When VTe2 (space group P63mc) (under biaxial strain of +2.25% in the (0001) plane, other dimensions fixed) is calculated with PBEsol+DMFT, the largest long-lived d-shell local moment in the paramagnetic state is 1.028 μ_B, the largest instantaneous d-shell magnetic moment is 2.139 μ_B and the quasiparticle mass renormalisation is 1.981. When ST12 Si is calculated with r²SCAN, the compression modulus is 84 GPa. When Si (diamond, Fd-3m) is measured, the bulk modulus is 99 GPa. When Rb2O (space group R-3m) is calculated with HSE, the calculated band gap is 1.3 eV. When Sr2HfSbO6 (space group P21/c) is calculated with vdW-DF2, the N(E) within ~0.4 eV of E_F is 0.198 states/eV per atom. When V2CaSe4 (space group C2/m) is calculated with GGA-PBEsol (remark: doubtful: the gap is so narrow that the bands may be inverted), the direction-averaged hole mass m_h (harmonic mean) is 1.790 m_0. We ran r²SCAN+rVV10 on CdGeBr4 (space group C2/m) and found that its formation energy is -1.0 eV atom⁻¹. We ran LDA on NiAs-type TiS (remark: without LO-TO splitting) and found that its highest optical phonon frequency at Γ is 372 cm-1. We ran GGA-PBEsol on TlAlPAs (space group Cm) and found that its volume per atom is 25 Å^3/atom. We ran GGA-PBEsol on Mn3CrV2 (space group R-3m) and found that its ρ is 7.618 g/cm3, its mean distance to the closest neighbouring atom is 2.423 Å, its a-axis lattice constant is 4.646 Å, its lattice parameter c is 11.15 Å and its avg. NN distance at the V site (16 neighbors) is 2.736 Å. We ran PBEsol+D3(BJ) on C2H12Tl2N2 (space group P21/c) (remark: doubtful: it includes the strain energy of another functional's geometry) and found that its formation energy is 0.0 eV atom⁻¹. We ran GGA-PBEsol on InAlMgGeO6 (space group R3) and found that its volume per atom is 10 Å^3/atom. When Mo5Ta3 (space group P4/mmm) is calculated with HSE, the C33 is 432.1 GPa, the C44 is 75.84 GPa, the Poisson's ratio (Voigt–Reuss–Hill average) is 0.322, the aggregate compressional wave velocity V_P is 5.504 km/s, the aggregate shear-wave velocity V_S is 2.818 km/s and the θ_D from the mean sound velocity is 371.0 K. We ran B3LYP on AgSbSe (space group Pnma) (ε_[001] = -1.6%, uniaxial) (remark: doubtful: the run may have ended in a false, metastable or unconverged electronic or spin state) and found that its calculated band gap is 0.3 eV. When PtMoO4 (space group P-1) is calculated with GGA-PBEsol, the N(E) within ~0.4 eV of E_F is 0.352 states/eV per atom and the relative energy E_rel (reference: P2/c ordering) is 19.85 meV/atom. When NpB6 (space group P4/mmm) is calculated with HLE17, the magnetic moment per atom is 0.0 μB per atom. We ran HSEsol on Zr2PdLi3Al2 (space group P3m1) and found that its N(E) within ~0.2 eV of E_F is 0.471 states/eV per atom.